G0W0 from r2SCAN run on Te2Y3 (R-3m), start: r²SCAN finished: hot-electron lifetime at 2 eV (G0W0) = 3.9 fs, G0W0 electron inelastic mean free path at 2 eV = 1.23 nm, G0W0 hole lifetime at 2 eV = 1.3 fs, G0W0 hole inelastic mean free path at 2 eV = 0.3 nm, G0W0 electron inelastic mean free path at 5 eV = 0.5 nm
G0W0 from r2SCAN run on ZrAs2 (zirconium diarsenide) (Pnma) finished: hot-electron lifetime at 2 eV (G0W0) = 13.4 fs, G0W0 electron inelastic mean free path at 2 eV = 4.5 nm, G0W0 electron inelastic mean free path at 5 eV = 0.7 nm, G0W0 hole lifetime at 2 eV = 18.2 fs, G0W0 hole inelastic mean free path at 2 eV = 5.9 nm
G0W0 from r2SCAN run on AuRu2Zr (P4/mmm) finished: hot-electron lifetime at 2 eV (G0W0) = 7.9 fs, G0W0 electron inelastic mean free path at 2 eV = 2.1 nm, G0W0 electron inelastic mean free path at 5 eV = 1.7 nm, G0W0 hole lifetime at 2 eV = 3.3 fs, G0W0 hole inelastic mean free path at 2 eV = 1.0 nm
G0W0 from r2SCAN run on ordered Ta0.75Nb0.25C (Cmmm) finished: hot-electron lifetime at 2 eV (G0W0) = 9.3 fs, G0W0 electron inelastic mean free path at 2 eV = 6.4 nm, G0W0 electron inelastic mean free path at 5 eV = 1.7 nm, G0W0 hole lifetime at 2 eV = 13.0 fs, G0W0 hole inelastic mean free path at 2 eV = 9.1 nm
G0W0 from r2SCAN run on Ir4Mg3Ta (P4/mmm) finished: hot-electron lifetime at 2 eV (G0W0) = 16.9 fs, G0W0 electron inelastic mean free path at 2 eV = 7.6 nm, G0W0 electron inelastic mean free path at 5 eV = 2.1 nm, G0W0 hole lifetime at 2 eV = 11.9 fs, G0W0 hole inelastic mean free path at 2 eV = 3.5 nm
G0W0 from r2SCAN run on CuMgY4 (F-43m) finished: hot-electron lifetime at 2 eV (G0W0) = 3.0 fs, G0W0 electron inelastic mean free path at 2 eV = 0.3 nm, G0W0 electron inelastic mean free path at 5 eV = 0.1 nm, G0W0 hole lifetime at 2 eV = 1.7 fs, G0W0 hole inelastic mean free path at 2 eV = 0.4 nm
G0W0 from r2SCAN run on Co2Ge2Sr (I4/mmm), start: r²SCAN finished: hot-electron lifetime at 2 eV (G0W0) = 4.7 fs, G0W0 electron inelastic mean free path at 2 eV = 3.0 nm, G0W0 hole lifetime at 2 eV = 3.9 fs, G0W0 hole inelastic mean free path at 2 eV = 0.6 nm, G0W0 electron inelastic mean free path at 5 eV = 1.4 nm
G0W0 from r2SCAN run on ordered Ba0.5Sr0.5Ga2 (P6/mmm) finished: hot-electron lifetime at 2 eV (G0W0) = 3.8 fs, G0W0 electron inelastic mean free path at 2 eV = 2.4 nm, G0W0 electron inelastic mean free path at 5 eV = 1.11 nm, G0W0 hole lifetime at 2 eV = 1.9 fs, G0W0 hole inelastic mean free path at 2 eV = 1.1 nm
G0W0 from r2SCAN run on SrCaSi4 (P-3m1) finished: hot-electron lifetime at 2 eV (G0W0) = 8.8 fs, G0W0 electron inelastic mean free path at 2 eV = 4.2 nm, G0W0 electron inelastic mean free path at 5 eV = 1.1 nm, G0W0 hole lifetime at 2 eV = 6.7 fs, G0W0 hole inelastic mean free path at 2 eV = 3.7 nm
G0W0 from r2SCAN run on Hf3N (R-3c) finished: hot-electron lifetime at 2 eV (G0W0) = 4.6 fs, G0W0 electron inelastic mean free path at 2 eV = 1.3 nm, G0W0 electron inelastic mean free path at 5 eV = 0.5 nm, G0W0 hole lifetime at 2 eV = 2.7 fs, G0W0 hole inelastic mean free path at 2 eV = 0.7 nm
G0W0 from r2SCAN run on RuSc5 (Cmmm), start: r²SCAN finished: hot-electron lifetime at 2 eV (G0W0) = 2.9 fs, G0W0 electron inelastic mean free path at 2 eV = 0.5 nm, G0W0 hole lifetime at 2 eV = 3.5 fs, G0W0 hole inelastic mean free path at 2 eV = 0.5 nm, G0W0 electron inelastic mean free path at 5 eV = 0.257 nm
G0W0 from r2SCAN run on N3Sc2Zr (C2/m), start: r²SCAN finished: hot-electron lifetime at 2 eV (G0W0) = 5.0 fs, G0W0 electron inelastic mean free path at 2 eV = 3.58 nm, G0W0 hole lifetime at 2 eV = 7.0 fs, G0W0 hole inelastic mean free path at 2 eV = 3.5 nm, G0W0 electron inelastic mean free path at 5 eV = 0.8 nm
G0W0 from r2SCAN run on ZrTe2 (zirconium(IV) telluride) (P-3m1) finished: hot-electron lifetime at 2 eV (G0W0) = 4.0 fs, G0W0 electron inelastic mean free path at 2 eV = 1.5 nm, G0W0 electron inelastic mean free path at 5 eV = 1.35 nm, G0W0 hole lifetime at 2 eV = 7.0 fs, G0W0 hole inelastic mean free path at 2 eV = 3.0 nm
G0W0 from r2SCAN run on Pd2InSe3 (P-3m1) finished: hot-electron lifetime at 2 eV (G0W0) = 7.3 fs, G0W0 electron inelastic mean free path at 2 eV = 2.25 nm, G0W0 electron inelastic mean free path at 5 eV = 0.9 nm, G0W0 hole lifetime at 2 eV = 8.7 fs, G0W0 hole inelastic mean free path at 2 eV = 2.1 nm
G0W0 from r2SCAN run on CaHf3N4 (P6_3/mmc) finished: hot-electron lifetime at 2 eV (G0W0) = 6.6 fs, G0W0 electron inelastic mean free path at 2 eV = 4.1 nm, G0W0 electron inelastic mean free path at 5 eV = 0.8 nm, G0W0 hole lifetime at 2 eV = 4.9 fs, G0W0 hole inelastic mean free path at 2 eV = 2.38 nm
G0W0 from r2SCAN run on Co3Ga2Ta (P-3m1), start: r²SCAN finished: hot-electron lifetime at 2 eV (G0W0) = 10.5 fs, G0W0 electron inelastic mean free path at 2 eV = 2.8 nm, G0W0 hole lifetime at 2 eV = 6.2 fs, G0W0 hole inelastic mean free path at 2 eV = 1.0 nm, G0W0 electron inelastic mean free path at 5 eV = 1.4 nm, λ_maj/λ_min for electrons at 2 eV (G0W0) = 1.4